Simulation summary

formula & case & theory & remark & work function change upon coating [eV] \\
\hline
bare Cu(111) & ordered monolayer of the thiol C6H6S (R-SH → RS* + ½ H2, R = phenyl), 4.55 molecules per nm², 2 per cell & BEEF-vdW on rev-vdW-DF2 geometries & this kind of calculation missed its lab check; without the metal adatoms that real thiolates bind; such changes were mostly too negative & -1.11 \\